HSE06 hybrid DFT gives the (Hf_La–N_O) defect complex in hexagonal lanthanum oxide (charge +1, spin 1/2, on the O site with 6 La at a mean 2.73 Å, about C1 symmetry, nucleus: N with 1 Hf at 2.32 Å, 1 O at 2.63 Å and 5 La at 2.65 to 3.28 Å, part of the defect and with the most spin) (remark: this charge is never the stable one) a p-orbital spin population in the atom's PAW sphere of 0.519 electrons. DD-RSH-CAM predicts that a Gd_Al center in Al7BN8 in Cm (chemically ordered alloy, 4b site, 4 N neighbors, mean bond length 1.90 Å) (remark: this charge state isn't settled) has a shortest Gd–N bond length, q = +4 of 2.15 Å, an off-centre displacement of the Gd atom at charge +4 of 0.97 Å, a shortest Gd–N bond length, q = +3 of 2.15 Å and an off-centre displacement of the Gd atom at charge +3 of 0.92 Å. LAK + Landauer transport predicts that oxygen in the core of the Σ = 19 (116)[1-10] symmetric tilt CSL boundary in bcc tungsten (interstitial segregant, 3.23 atoms/nm² of boundary) (remark: the same calculation in r2SCAN missed its lab check on pure metals' clean boundaries; the functionals differ widely on the added resistance; may not be converged) has a RA_doped − RA_clean of -0.12 fΩ m², a resistance–area product (RA) of 1.45 fΩ m², a R̄ of 52.9 % and a ballistic Landauer conductance per unit area of 0.3641 ×10¹⁵ S/m². r2SCAN meta-GGA predicts that an O atom (bonded to 2 In and 2 Ga; 3.82 Å from the defect) at interstitial H (charge +1; as a hydroxyl; nearest metals In at 2.5 Å, In at 2.7 Å, Ga at 2.7 Å, In at 2.7 Å and In at 2.9 Å) in indium gallium oxide (amorphous, 2 In per 1 Ga) (remark: not checked against measurements; a learned potential made the glass; without the cell's charged background, about 0.2 eV higher per unit of positive charge; with the core hole its sign may differ) has an initial-state O 1s core-level shift (CLS) from the mean O binding energy in the defect-free film of 0.42 eV and an initial-state chemical shift of the O 1s XPS binding energy from the same atom's defect-free value of 0.20 eV. r2SCAN on HSE06 geometries predicts that the (C_O–N_O) defect complex in monoclinic zirconia in P2_1/c (charge 0, spin 1/2, on the O site with 4 Zr at a mean 2.21 Å and the O site with 3 Zr at a mean 2.09 Å, about C1 symmetry, nucleus: N with 1 C at 1.41 Å and 3 Zr at 2.11 to 2.56 Å, part of the defect and with the most spin) (remark: this charge is never the stable one; in a test radical the isotropic part was over 25% off the all-electron value) has an isotropic part of the nitrogen-14 hyperfine tensor of 23.3 MHz and a nitrogen-14 anisotropic hyperfine parameter (A∥ − a)/2 of 17.2 MHz. harmonic transition-state theory on optB88-vdW//rev-vdW-DF2 gives the reaction NO* → N* + O* on Sc/Si-terminated ScSi(010) (axes c < a < b) (remark: the same calculation in rev-vdW-DF2 missed its lab check on barriers) a log10 of the reverse rate coefficient in s⁻¹ per surface site at 300 °C, for unit coverages of the reacting species of -8.5. HISS gives a Si dangling bond with three N back-bonds plus an added H atom near the interface between Si3N4 and GaN(1-100) (at a depth of 5.0 Å in amorphous Si3N4 from interface 2) (remark: one site in one model; shallow levels aren't counted; a lower structure may be missing; a form with H as a separate proton is probably lower) a thermodynamically stable charge state for all Fermi levels in the GaN gap of 0.00 e. r2SCAN meta-GGA predicts that an ordinary carbon-carbon bond near the boundary between SiO2 and the polar faces of the 4H polytype of SiC (model 4) (1.1 Å into the 4H-SiC from interface 1, the Si face, (0001), of 4H-SiC against SiO2, total charge 0, reaction: C-C + H2O → C-OH + H-C) (remark: one path at one site in one model; not checked against measurements) has a forward reaction barrier of 3.17 eV, a reverse barrier of 1.95 eV and an EFS − EIS of 1.22 eV.